First-principles data

Cu₃V₄WO₁₆ [P-1, No. 2], temperature: 300 | r2SCAN | share of the heat-carrying phonons' scattering that is by four-phonon collisions at 300 K by the Boltzmann equation in r2SCAN 8.1 % | free path beyond which half of the heat is carried at 300 K by the Boltzmann equation in r2SCAN 11.5 nm
CrSiS3 [R-3], temperature: 300 | r2SCAN+rVV10 | share of the heat-carrying phonons' scattering that is by four-phonon collisions at 300 K by the Boltzmann equation in r2SCAN 4.4 % | free path beyond which half of the heat is carried at 300 K by the Boltzmann equation in r2SCAN 129.5 nm